compound  case  functional  remark  Hf 4f7/2 core-level shift with respect to the substrate line [eV]
pristine monoclinic HfO2(001)  surface Hf atom (bonded to 6 O; 0.9 Å below the adsorbate-free surface's top heavy atom) beside intact adsorbed trisilylamine, adsorption density 0.95 nm⁻²  HSE06 ΔSCF on r²SCAN+rVV10 geometries  its lab check passed, but had no case like this; the surface is metastable, as it has a lower form; at best metastable, as a reacted form is lower; a bond of the surface opens; less sure for a transition metal in a compound  0.11